HSE predicts that Cl substituting for O (site 5 of 7) in LaTi3O7 [P21/m] (1 in 28) (remark: doubtful: a missing or small moment may come from starting with too little spin, or none) has a ΔE_sub of 4.38 eV. GGA-PBEsol gives Al substituting for Ga in Fe6GaSi [P4/mmm] (1 in 4) a ΔE_sub of -0.35 eV. PET-MAD-S 1.6 (machine-learned potential) predicts that a Ti substitutional on Zr (TiZr) in Al3PdZr2 [R-3m, no. 166] (1 in every 8 substituted) has a ΔE_sub of 0.53 eV. r²SCAN gives a Hf substitutional on Sc (HfSc) (16-fold site) in Pt7Sc3Si4 [P-1, no. 2] (1 in every 6 substituted) a ΔE_sub of 0.99 eV. optB86b-vdW gives As substituting for S (site 3 of 3) in TiSn3S7Se [R3m] (1 in 14) (remark: doubtful: it includes the strain energy of another functional's geometry) a ΔE_sub of 1.58 eV. HSE predicts that a Co substitutional on W (CoW) in tetragonal O3W [P4/ncc, no. 130] (1 in every 8 substituted) (remark: doubtful: it includes the strain energy of another functional's geometry) has a ΔE_sub of 9.39 eV. HSE gives C substituting for N (site 1 of 7) in Zr3Ti3NbN7 [Cm] (1 in 21) a ΔE_sub of 1.31 eV. MACE-MPA-0 (machine-learned potential) gives a Cl substitutional on S (ClS) (site 2 of 2) in Cd2SSe [Pmm2, no. 25] (1 in every 6 substituted) a ΔE_sub of -0.12 eV. r²SCAN gives a Co substitutional on Pt (CoPt) (site 3 of 4) in PdPt9Ti2 [P4/mmm, no. 123] (1 in every 18 substituted) a ΔE_sub of 0.43 eV. HSE predicts that Ru substituting for Ir in MgMoIr2 [P4/mmm] (1 in 16) has a ΔE_sub of 0.86 eV. GGA-PBEsol predicts that Br substituting for F (site 1 of 2) in AgTaF6 [P42/mcm] (1 in 24) has a ΔE_sub of 2.53 eV. r2SCAN+SOC predicts that a Cd substitutional on In (CdIn) in In2OSc6 [Fm-3m, no. 225] (1 in every 8 substituted) (remark: doubtful: it includes the strain energy of another functional's geometry) has a ΔE_sub of 0.64 eV. BEEF-vdW gives a Bi substitutional on Se (BiSe) (site 1 of 2) in 3R-NbSe2 [R3m, no. 160] (1 in every 32 substituted) (remark: doubtful: it includes the strain energy of another functional's geometry) a ΔE_sub of 1.52 eV. GGA-PBEsol gives an O substitutional on C (OC) (site 1 of 6) in C6Hf4NbTi [P3m1, no. 156] (1 in every 24 substituted) a ΔE_sub of -4.25 eV. SevenNet-0 (machine-learned potential) gives Si substituting for Al (site 1 of 2) in In3Ga3Al2As8 [Cm] (1 in 6) a ΔE_sub of 1.05 eV. r²SCAN gives a Ta substitutional on Ca (TaCa) in cubic antiperovskite Ca3GeO [Pm-3m, no. 221] (1 in every 24 substituted) a ΔE_sub of 3.92 eV.